## CsNaCl2 (space group R-3m)
DFT-PBE results
E_form: -1.87 eV atom⁻¹

## monoclinic Mo2LiO4 (space group P2/m)
r2SCAN+U results
maximum atomic magnetic moment μ_max: 1.74 μ_B
saturation magnetic polarisation J_s: 0.00 T

## AgBiSCl2 (space group Cmcm)
HSEsol results
E_form: -0.69 eV atom⁻¹

## tetragonal LiCoAsO4 (lithium cobalt arsenate) (space group I-42d)
hybrid DFT (HSE06) results
maximum atomic magnetic moment μ_max: 2.61 μ_B
saturation magnetic polarisation J_s: 0.00 T